DFT results

r2SCAN+SOC predicts that orthorhombic RhIrLa2Mg4 [Amm2, #38] (remark: doubtful: it includes the strain energy of another functional's geometry) has an enthalpy of formation of -0.48 eV per atom.
r2SCAN predicts that the point defect Mn(Nb) (5-fold site) in gamma-Nb4N3 [I4/mmm, #139] (1-in-20 replacement) has a D(E) averaged from about 0.4 eV below to about 0.4 eV above EF of 0.391 states/eV per atom, a spin polarization around the Fermi energy of 1.21 %, a total spin magnetic moment of the cell of 3.79 μ_B and a largest atomic spin magnetic moment of 3.887 μ_B.
r2SCAN gives the (110) facet of orthorhombic Bi2SnBa [Cmcm, #63] (film thickness 9.0 Å) a mean distance to the closest neighbouring atom of 3.224 Å, a slab thickness between the outermost nuclei of 8.029 Å and a minimum atomic pair distance r_min of 3.084 Å.
HSE06 gives the neutral point defect V(Sr) in rhombohedral Cr2SrK2O8 [R-3m, #166] (periodic cell with 52 atoms) a total spin magnetic moment of the cell of 2 μ_B and a largest atomic spin magnetic moment of 0.176 μ_B.
PBEsol gives monoclinic TiZr2HfN4 [C2/m, #12] a θD from elastic constants of 640.2 K.
HSE06 gives the (11-20) facet of rhombohedral Cd4Se3Te [R3m, #160] (film thickness 8.7 Å) an electron affinity χ of 3.96 eV.
SOGGA predicts that the (110) facet of cubic BiCuCa [F-43m, #216] (film thickness 4.7 Å) (remark: doubtful: it includes the strain energy of another functional's geometry) has a γ_surf of 0.80 J/m^2.
r2SCAN gives the (100) facet of monoclinic Al3Ga2N5 [C2/m, #12] (film thickness 9.8 Å) an electron affinity χ of 2.54 eV.
r2SCAN+rVV10 gives the neutral point defect V(Fe) (site 2 of 2) in angelellite (Fe4As2O11) (34-atom supercell, referenced to the pure elements) (remark: not the ground state; doubtful: it includes the strain energy of another functional's geometry) a formation energy E_f of 5.95 eV.
PBEsol gives the (110) surface of Hf2NiAg3 [P4mm] (4.8 Å film) a net spin moment of 0.00 Bohr magnetons per atom.
OFR2 predicts that orthorhombic PdSr2O4 [Pbam, #55] has a directionally averaged hole effective mass (harmonic mean) of 1.663 m₀.
PBEsol gives the neutral point defect Au(Ca) (next to 2 Au and 14 Zn) in monoclinic Zn9Au2Ca3 [C2/m, #12] (periodic cell with 28 atoms) a D(E) averaged from about 0.4 eV below to about 0.4 eV above EF of 0.374 states/eV per atom.
r2SCAN+D3(BJ) predicts that the neutral point defect H(i) in nordenskiöldine (CaB2SnO6) (periodic cell with 40 atoms) (remark: doubtful: the result may have an error that comes from the set-up or the analysis) has a largest atomic spin magnetic moment of 0.135 μ_B.
PBEsol predicts that Na3Ca2BiO6 [Fddd] has an enthalpy of formation of -2.02 eV per atom.
PBEsol gives orthorhombic FeLiO2 [Cmcm, #63] (remark: doubtful) a density of 4.304 g/cm^3, a mean distance to the closest neighbouring atom of 2.060 Å and an average distance between Fe and its 6 nearest neighbours of 2.027 Å. When FeLiO2 (cubic, Fm-3m) is measured, the density is 4.368 g/cm³ (single crystal).
PBEsol predicts that In2PAs [Pmn21] has an average volume per atom of 26.8 Å3/atom.
HSE06 predicts that trigonal MoN [P3m1, #156] has a D(E) averaged from about 0.4 eV below to about 0.4 eV above EF of 0.467 states/eV per atom.
LDA predicts that the (10-10) surface of Cd5ZnSe6 [P31m] (19.1 Å film) has an electron affinity χ of 4.93 eV.
rVV10 predicts that a neutral Te vacancy (next to 3 Hf) in HfPtTe4 [P-3m1] (24-atom cell, from the pure elements) has a formation energy E_f of 3.15 eV.
r2SCAN gives monoclinic Zn2HgSSe2 [Cm, #8] a lattice parameter along the a axis of 13.46 Å, a cell parameter along the b axis of 4.023 Å and a length of lattice vector c of 5.769 Å.
r2SCAN+D3(BJ) predicts that the (100) facet of orthorhombic CaNaClBr2 [Cmcm, #63] (film thickness 6.2 Å) (remark: doubtful: it includes the strain energy of another functional's geometry) has a γ_surf of 0.47 J/m^2.
HSE06+D3(BJ) gives Sb substituting for Ta in TaCl4 [C2/m] (1 in 12) an energy of substitution of 3.46 eV.
PBEsol predicts that the point defect Se(S) (next to 2 Cr, 1 Ga and 1 Ti) in orthorhombic GaCr2Ti2S8 [Imm2, #44] (1-in-16 replacement) has an energy of substitution of 0.43 eV.
r2SCAN gives the (11-20) facet of trigonal AlW2 [P-3m1, #164] (film thickness 13.3 Å) a workfunction of 4.91 eV.
TM gives Hg substituting for Ag (next to 4 Ag and 8 Pd) in Pd4Ag3Cu [C2/m] (1 in 12) (remark: doubtful: it includes the strain energy of another functional's geometry) an energy of substitution of -0.42 eV.
r2SCAN gives the neutral point defect V(Ni) (5-fold site) in CaBe2Ge2-type Ni2CeAs2 (30-atom supercell, referenced to the pure elements) (remark: doubtful: the cell isn't fully relaxed) a formation energy E_f of 0.25 eV.
r2SCAN predicts that the point defect In(Ge) in hexagonal Ti4C3Ge [P63/mmc, #194] (In doping level: 16.7%) has a lattice parameter along the a axis of 3.092 Å, a length of lattice vector c of 22.96 Å, an average distance from the dopant site to its 12 nearest neighbors of 2.972 Å and a lattice volume change on a per-atom basis of 1.203 %.
HSE06 gives tetragonal scheelite VBiO4 [I41/a, #88] a calculated min. direct gap of 3.490 eV.
LDA predicts that the neutral point defect V(As) (site 4 of 4) in monoclinic Al3As2Sb [Pm, #6] (periodic cell with 48 atoms) has a calculated highest occupied to lowest unoccupied eigenvalue gap of 0.000 eV.
LAK predicts that the point defect Pb(Bi) (site 2 of 2) in tetragonal Bi2O2ClBr [P4mm, #99] (1-in-8 replacement) (remark: doubtful: it includes the strain energy of another functional's geometry) has an energy of substitution of 0.97 eV.
TM predicts that tetragonal AlHg2CuSe4 [I-4, #82] has an enthalpy of formation of -0.33 eV per atom.
SCAN predicts that the (110) surface of Li2O [Fm-3m] (8.1 Å film) has an electron affinity χ of 1.25 eV.